Calculated properties

## Zn3SSeTe (Cm)
PET-MAD-S 1.6+D3(BJ) (machine-learned potential) results
remark: without LO-TO splitting
highest-frequency Γ mode without LO–TO splitting: 305 cm-1

## rhombohedral SbI3 (R-3), sheet, 2 layers
r2SCAN+D3(BJ) results
energy of cleavage: 0.19 J/m^2

## BaSrF4 (100) surface (P4/nmm), 8.4 Å thick layer
RPBE results
remark: doubtful: it includes the strain energy of another functional's geometry
E_surf: 0.34 J/m^2

## HfZrTiN3 (010) surface (Imm2), 8.9 Å thick layer
rVV10 results
calculated energy band gap: 0.00 eV